Calculated properties

formula, symmetry, system, method, remark, result
gas-phase reaction RuHBr2 → RuBr + HBr, -, -, transition-state theory on r2SCAN-D4//PBE0-D3(BJ), not checked against measurements; the saddle lies below the separated products; spin-orbit coupling is treated only roughly, log10(k∞/s⁻¹) at 200 °C -11.2; log10(k∞/s⁻¹) at 300 °C -6.4; log10(k∞/s⁻¹) at 400 °C -3.0
amorphous SiO2 with 4.1 OH/nm², -, "reaction O-H* + HfCl4 → O-HfCl3* + HCl at a full inhibitor layer of butyltrihydroxysilane (bound by Si(nBu)(OH)3 + H* → SiC4H11O2* + H2O; 2.8 per nm²), at a gas pressure of 10 Pa, in a 1.45 nm² simulation cell", transition-state theory on HSE06-D3(BJ)//r2SCAN+rVV10, not checked against measurements; one patch of a glass that a learned potential made; the slab has a lower form; with estimated vibrations, "common logarithm of the net per-site reaction rate in s⁻¹ at 150 °C, competition from other reactions ignored -1.6; common logarithm of the net per-site reaction rate in s⁻¹ at 250 °C, competition from other reactions ignored 1.1; common logarithm of the net per-site reaction rate in s⁻¹ at 350 °C, competition from other reactions ignored 2.5"
"H/Ge(100), coverage 12.5 H nm⁻², adsorbed on the clean p(2×2) buckled-dimer reconstruction", -, 1.28 nm² slab cell, r2SCAN+rVV10, "a rebuilt layer, which a real surface needn't reach", "avg. Bader partial charge, added H on 1 Ge -0.31 e; d_H-Ge (avg.), added H bound to 1 Ge 1.532 angstrom"
perovskite CaTiO3 with 1 Sc for Ti and 1 F for O in 8 formula units, -, "lowest arrangement found, stress-free, space group P1, pseudocubic axes a ≤ b ≤ c", GGA-PBEsol, "not checked against measurements; functionals disagree on how polar it is; the cell is polar, so this may be a frozen ferroelectric's response; includes local shifts around the defects", ionic polarization calculated from formal charges 5.5 μC cm⁻²
reaction SiI* → I* + Si* on Mo/Si-terminated tetragonal MoSi2(110), -, -, optB88-vdW//rev-vdW-DF2, "the same calculation in rev-vdW-DF2 missed its lab check; no saddle, as the path falls straight to the products", E_max(proposed path) − E(adsorbed reactant) 0.04 eV
"Cl⁻ formation from gaseous GeCl3(OH) by electron-induced ion-pair dissociation, leaving GeCl2(OH)⁺", -, -, PBE0-D3(BJ)//ωB97X-D3(BJ), not checked against measurements, 0 K thermochemical limit for the reaction 8.57 eV
gas-phase dissociative ionization e⁻ + Mo(NtBu)2H → Mo(NtBu)2 + H⁺ + 2 e⁻, -, -, B2GP-PLYP-D3(BJ)//ωB97X-D3(BJ), not checked against measurements; a ground state's spin is unsure, 0 K thermochemical limit for the reaction 16.77 eV
reaction (CH3)2NNH2* + O* → CH3N(CH2)NH2* + OH* on the Ru(0001) surface, -, -, r2SCAN+rVV10//rev-vdW-DF2, not checked against measurements, reaction energy with each species adsorbed separately 0.23 eV
3C-SiC, #216, "interstitial H next to a vacancy on the C sublattice, 3C polytype, charge 0, spin 1/2, about C2v symmetry, nucleus: Si with 3 C at 1.88 to 1.97 Å, 3.18 Å from the atom with the most spin, mean of 2 alike", PBEsol on HSE06 geometries, another electronic state than HSE06's; the isotropic part lacks core polarization, ²⁹Si isotropic hf coupling (A_xx + A_yy + A_zz)/3 -0.30 MHz; anisotropic ²⁹Si hyperfine constant b (A∥ = a + 2b) -1.14 MHz
Zr2PdSb3, #115, r2SCAN-relaxed structure, r2SCAN + Boltzmann transport with a constant relaxation time, this method missed its lab check on Hall coefficients for a constant mean free path; a component's sign depends on the scattering that is assumed; so anisotropic that a polycrystal's value can lie far from the mean, "ordinary R_H at 295 K (H ∥ a, low-field limit, negative if electron-like) 7.05 ×10⁻¹⁰ m³/C; low-field ordinary R_H (295 K, H ∥ c) -0.360 ×10⁻¹⁰ m³/C; orientation-averaged normal Hall coefficient at 295 K (low field, negative for n-type conduction) 4.58 ×10⁻¹⁰ m³/C"
amorphous In-Ga-O with In:Ga = 1:5, -, "O atom (bonded to 2 In and 2 Ga; 3.34 Å from the defect) at interstitial H (charge -1; as a hydroxyl; nearest metals Ga at 2.5 Å, In at 2.5 Å, Ga at 2.5 Å, Ga at 2.8 Å and In at 2.9 Å)", r²SCAN, "such values missed their lab check; a learned potential made the glass; metals trap two of the electrons, and in HSE06 such forms are almost never as stable as charge +1", oxygen-17 quadrupolar coupling C_Q -4.39 MHz; asymmetry parameter of the nuclear quadrupole interaction 0.09
diamond cubic Si, #227, "interstitial N, charge -1, atom: N with 2 Si at 1.64 Å, part of the defect", r2SCAN ΔSCF, such values missed their lab check; one k-point can split like atoms by about 0.3 eV, N 1s binding energy minus that of nitrogen substituting for silicon in charge state -1 -2.44 eV; N 1s initial-state CLS vs. N_Si (q = -1) -2.40 eV; core-hole screening contribution to the N 1s binding-energy shift with respect to substitutional N_Si with charge -1 -0.04 eV